According to r²SCAN, a C vacancy near the interface of SiO2 on the polar faces of 4H-SiC (model 3) (1.2 Å into the 4H-SiC from interface 1, the Si face, (0001), of 4H-SiC against SiO2, at a site bonded to 4 Si) (remark: one site in one model; shallow levels aren't counted; the defect moves or rebonds away from this site) has a stable charge with the Fermi level at the VBM of 4H-SiC of 2 e and a stable charge with the Fermi level at the CBM of 4H-SiC of -2 e.